Simulation summary

We ran PBEsol on tetragonal GaSiSr [I4_1md] (remark: without LO-TO splitting) and found that its highest zone-center phonon frequency is 331 cm⁻¹. When Mg4HgSe2Te3 [Imm2] is calculated with PBEsol, the bulk modulus is 41 GPa. When triclinic Mo10TaTi [P-1] is calculated with r2SCAN, the density is 10.41 g/cm³, the mean distance to the nearest neighbour is 2.714 Å, the lattice constant a is 5.244 Å, the lattice constant b is 5.246 Å, the lattice constant c is 7.055 Å and the mean distance from Ti to its 8 nearest neighbours is 2.747 Å. We ran r2SCAN on tetragonal AlMnRh2 [P4/mmm] and found that its volume is 13.6 Å³ per atom. We ran N12 on hexagonal Au2Hf [P6/mmm] and found that its density of states within about 0.2 eV of the Fermi level is 0.486 states/eV per atom and its mean Fermi velocity is 6.117 10⁵ m/s. When tetragonal RuTa [P4/nmm] (keeping the VRu lattice) is calculated with PBEsol, the resistivity times mean free path, ρλ (in the basal plane) is 7.188 10⁻¹⁶ Ω m² and the resistivity times mean free path, ρλ (along c) is 12.41 10⁻¹⁶ Ω m². When Ta2Ti2GeSi [P4mm] (on the lattice of Zr2Ti2GeSi) is calculated with r2SCAN, the mean distance to the nearest neighbour is 2.711 Å and the mean distance from the Ta site to its 5 nearest neighbours is 2.782 Å. When orthorhombic CaClCsI3Rb [Imm2] is calculated with PBEsol, the formation energy is -1.88 eV per atom. When trigonal Ca2F6Mg [P-31m] (+3% [0001] uniaxial strain) is calculated with r2SCAN, the lattice constant a is 5.575 Å, the lattice constant c is 4.537 Å, the density is 2.970 g/cm³, the mean distance to the nearest neighbour is 2.086 Å, the shortest distance from F to its first shell of neighbours is 2.038 Å and the longest distance from F to its first shell of neighbours is 2.258 Å. We ran HSE06+D3 on monoclinic NO2 and found that its calculated smallest direct gap is 4.477 eV. We ran r2SCAN on tetragonal Ag2Al3Ta [P4mm] and found that its density of states within about 0.2 eV of the Fermi level is 0.408 states/eV per atom, its Drude plasma energy (mean over directions) is 5.045 eV, its Drude plasma energy (in the basal plane) is 5.536 eV, its Drude plasma energy (along c) is 3.881 eV, its resistivity times mean free path, ρλ (mean over directions) is 12.69 10⁻¹⁶ Ω m² and its resistivity times mean free path, ρλ (in the basal plane) is 10.85 10⁻¹⁶ Ω m². We ran r2SCAN on hexagonal Cd3S2Se [P6_3mc] and found that its formation energy is -0.80 eV per atom.